Simulation summary

## orthorhombic MgSiO3 (magnesium metasilicate) (Pbcn)
DFT-LDA results
remark: doubtful
directional harmonic mean hole mass ⟨1/mh*⟩⁻¹: 2.574 m0

## Bi2S3 (bismuth sulphide), 2D slab
r²SCAN results
directional harmonic mean hole mass ⟨1/mh*⟩⁻¹: 0.972 m0

## Pb2ZrTiO6 (P4/mmm)
rSCAN results
directional harmonic mean hole mass ⟨1/mh*⟩⁻¹: 0.465 m0

## trigonal GeSi3O8 (P3m1)
GGA-PBE results
directional harmonic mean hole mass ⟨1/mh*⟩⁻¹: 1.792 m0

## monoclinic SiGe (C2/m), +1.5% isotropic strain within the (100) plane
GGA-PBEsol results
directional harmonic mean hole mass ⟨1/mh*⟩⁻¹: 0.128 m0
E_strained − E_unstrained: 5.397 meV per atom
avg. in-plane stress (+ = tension): 2.640 GPa

## hexagonal AlB3P4 (P-6m2)
DFT-LDA results
directional harmonic mean hole mass ⟨1/mh*⟩⁻¹: 0.536 m0

## HfZr3O8 (P-4m2)
rSCAN results
remark: doubtful
directional harmonic mean hole mass ⟨1/mh*⟩⁻¹: 1.536 m0

## ZnSiN2 (R-3m)
GGA-PBE results
directional harmonic mean hole mass ⟨1/mh*⟩⁻¹: 0.677 m0

## monoclinic Mg3GeO4 (Cm)
r2SCAN+rVV10 results
remark: doubtful
directional harmonic mean hole mass ⟨1/mh*⟩⁻¹: 2.318 m0

## triclinic H12CuGeN2O6 (P-1)
r²SCAN results
directional harmonic mean hole mass ⟨1/mh*⟩⁻¹: 2.124 m0
maximum spin magnetic moment on a single atom: 0.658 μ_B

## trigonal RbAu3Se2 (P-3m1), +3.6% isotropic strain within the (0001) plane
GLLB-SC results
directional harmonic mean hole mass ⟨1/mh*⟩⁻¹: 0.624 m0

## orthorhombic CaSrTi2O6 (Pmm2), -1.5% isotropic strain within the (001) plane
PBE+U results
remark: doubtful: it relaxed to a cell whose proportions differ from the given one's by over 8%
directional harmonic mean hole mass ⟨1/mh*⟩⁻¹: 1.221 m0
E_strained − E_unstrained: 6.305 meV per atom
avg. in-plane stress (+ = tension): -5.498 GPa